Calculated properties

crystal; space group; system; theory; V_rel(pair) − ΣV_rel(isolated defects) [Å3]; max. displacement of a matrix atom [Å]; O Bader charge [e]; shortest oxygen-ruthenium distance [Å]; P Bader charge [e]; shortest phosphorus-ruthenium distance [Å]
Ru; P6₃/mmc, No. 194; O_i–P_Ru defect pair, 96-site supercell, 1.67 Å apart, sharing no host neighbours, O beside 3 Ru; r²SCAN; -2.2; 0.15; -1.25; 1.99; 0.55; 2.25